{"compound": "Cp2Ru + N₂O thermal ALD of Ru on an Ru(0001) substrate", "system": "doses: 10 Pa for 2 s then 100 Pa for 10 s, with 5 s purges", "method": "a mean-field microkinetic model on rev-vdW-DF2 (worse than guessing on published processes)", "remark": "this model missed its lab check; the model has no sink for the precursor's carbon, so any that stays limits growth; self-limited growth, with solid C favoured; the cycles swing, perhaps falsely, and their mean is taken", "net growth per cycle (GPC) of Ru at 300 °C [atoms/nm²]": 0.19}
{"compound": "calcium disilicide", "space_group": "R3̄m", "system": "off-center N on the Si site, Si 6c site with nearest-neighbor Si at 2.43 Å", "method": "LAK + defect scattering theory", "remark": "not checked against measurements; a host atom left its site as it relaxed", "isotropic average of the dilute-limit defect resistivity per at.% [μΩ cm per at.%]": 36.2}
{"compound": "α-titanium", "system": "titanium-vacancy-assisted migration of titanium-site tin, path: the lowest for long-range travel within one plane", "method": "DFT-r2SCAN", "remark": "a rival form or path lies close; the same calculation in PBEsol missed its lab check", "lowest principal value of the elastic dipole difference, saddle point minus orientation-averaged ground state (positive = expansive) [eV]": -6.0, "intermediate principal value of the saddle-point elastic dipole tensor relative to the orientation-averaged ground state (positive = expansive) [eV]": -0.4, "largest eigenvalue of ΔPij = Pij(saddle) − ⟨Pij(ground state)⟩ averaged over orientations (positive for lattice expansion) [eV]": 5.3}
{"compound": "bare NiSi(010), in the setting Pnma, whose b is the shortest axis", "method": "r2SCAN+rVV10", "remark": "the thin slab distorts; the surface is metastable, as it has a lower form", "work function Φ [eV]": 4.8}